Within PBEsol, Cl at the Σ9 (221)[1-10] symmetric tilt grain boundary in bcc Mo (one solute atom per 0.89 nm²) (remark: only its sign in r2SCAN was checked against measurements) is found to have a Rice-Wang change in cleavage work per impurity atom (negative when embrittling), impurity left in place on cleavage of -3.68 eV. W at the [1-100](11-22) STGB in hcp Ru (tilt axis [1-100], boundary plane (11-22)) (one solute atom per 0.95 nm²) was studied in r2SCAN (remark: only its sign was checked against measurements; the host has moments that may be an artifact), where its Rice-Wang change in cleavage work per impurity atom (negative when embrittling), impurity left in place on cleavage equals 0.49 eV and its Δ(2γ_int), solute left at its as-cleaved site equals 0.08 J m-2. Within RPBE, S at the Σ13 (510)[001] symmetric tilt grain boundary in fcc Cu (one solute atom per 0.98 nm²) (remark: only its sign in r2SCAN was checked against measurements) is found to have a free-surface minus interface segregation energy per solute atom (Rice-Wang, negative = embrittling), with the most stable site on either fracture surface of -1.57 eV.